monoclinic GaIn$_5$N$_3$PAs$_2$ [No. 8] by DFT (PBEsol) => atomic volume 20.0 Å³ per atom
tetragonal In$_3$P$_2$Sb [No. 119] by SevenNet-0 (machine-learned potential) => atomic volume 29.6 Å³ per atom